rev-vdW-DF2 predicts that Fe2SSe [P4mm] has an elastic stiffness constant C13 of 19.74 GPa, an elastic stiffness constant C33 of 37.31 GPa, an elastic stiffness constant C44 of 12.41 GPa and a Poisson's ratio (Hill) of 0.251.
DFT (PBEsol) gives NaAgO2 [C2/m, #12] a ΔE_f of -0.75 eV per atom.
HSE06@PBE predicts that a (11-20) slab of GaAlN2 [P3m1, #156] (thickness t = 6.2 Å) has a computed direct gap E_g,dir of 3.613 eV.
PBE+D4 gives AuCu2AsSe3S [Cm, #8] a volume of 21.8 Å^3/atom.
DFT (LDA) gives the (11-20) surface of Si2CGe [R3m] (6.9 Å film) a computed band-gap energy of 0.00 eV.
DFT (LDA) predicts that a 2D slab of GeSSe [P3m1, #156] (2-layer) has a WF of 5.99 eV.
DFT (PBE) predicts that a (001) slab of naumannite (Ag2Se) (thickness t = 15.4 Å) has a WF of 5.02 eV.
DFT (r2SCAN) predicts that InAl2GaAs3Sb [Cm] has a D_calc of 4.721 g/cm³, an average nearest-neighbor distance of 2.500 Å, a cell parameter a of 13.87 Å, a cell length b of 4.170 Å, a cell length c of 7.223 Å and a lattice angle β of the conventional cell of 99.96 deg.
DFT (LDA) predicts that a neutral aluminum vacancy (VAl) (site 2 of 2) in Al2B3N5 [Cm, #8] (calculated in a cell of 30 atoms) has a net spin magnetic moment per cell of 1.079 μB and a maximum local spin moment of 0.434 μB.
When Zn0.6Mg0.4O (alloy, wurtzite, P63mc) is measured, the optical gap is 4.35 eV (film, 298 K, approximate, excitonic absorption edge, barrier layers, optical transmittance). DFT (PBEsol) predicts that Mg2Zn3O5 [C2/m, #12] has a computed maximum gap around the Fermi energy of 1.605 eV and a computed E_gap (HOMO-LUMO) of 1.605 eV.
PET-OMAD-S (machine-learned potential) predicts that NaLiBaCa5N2 [Amm2, #38] has a ΔE_f of -0.46 eV per atom.
PET-MAD-S 1.6 (machine-learned potential) predicts that a (11-20) slab of AuAgI2 [R3m, #160] (thickness t = 4.6 Å) has a specific surface energy of 0.06 J m⁻².
PBEsol+D3(BJ) gives a sheet of Bi2O2ClBr [P21/m] (2 layers) an ionization potential of 7.09 eV.
optB88-vdW predicts that a neutral titanium vacancy (VTi) in TiTaNbC3 [P2/m, #10] (24-atom cell, chemical potentials of the pure elements) (remark: doubtful: it includes the strain energy of another functional's geometry) has a defect formation enthalpy ΔH_f of 6.08 eV.
WC predicts that a neutral O vacancy (site 4 of 4) in VNb2TaO8 [Cmm2] (24-atom cell) has an electronic density of states near the Fermi level (within about 0.4 eV) of 0.477 states/eV per atom, a spin polarisation near the Fermi level of 24.70 %, a net spin magnetic moment per cell of 5.905 μB and a maximum local spin moment of 2.502 μB.
PW91 gives a (001)-cut slab of LaSe (roughly 9 Å in thickness, outermost La sites occupied by Gd) (remark: doubtful) an electronic density of states near the Fermi level (within about 0.2 eV) of 1.350 states/eV per atom and a spin polarisation near the Fermi level of -71.13 %.
PBE+D3(BJ) predicts that CsK3Ag2Bi2 [Pm, #6] (remark: doubtful) has a hole eff. mass (directional harmonic avg.) of 1.431 m0.
r2SCAN+D3(BJ)-ATM gives K2La2Zr3SnO12 [I4mm, #107] a ΔE_f of -3.25 eV per atom.
DFT (PBEsol) gives the (010) surface of PtNiGe2 [P21/m] (5.4 Å film) an electronic density of states near the Fermi level (within about 0.2 eV) of 0.520 states/eV per atom.
DFT (PBE) predicts that a neutral aluminum vacancy (VAl) (site 4 of 4) in Al4BAs5 [Cm, #8] (calculated in a cell of 30 atoms) (remark: doubtful) has a net spin magnetic moment per cell of 0.180 μB and a maximum local spin moment of 0.022 μB.
BLYP gives a niobium-on-zirconium substitution (NbZr) (next to 3 Ge and 4 Si) in Zr2SiGe [P2_1/m, #11] (Nb doping level: 25%) an electronic density of states near the Fermi level (within about 0.4 eV) of 0.403 states/eV per atom.
WC gives a (110) slab of In2NP [Pmc2_1, #26] (thickness t = 10.0 Å) an EA of 4.36 eV.
DFT (PBEsol) predicts that CuPt-ordered GaAlAs2 has a computed band-gap energy of 0.82 eV.
DFT (PBEsol) gives the (100) surface of FeCo2Ni2 [C2/m] (7.1 Å film) a specific surface energy of 2.88 J m⁻².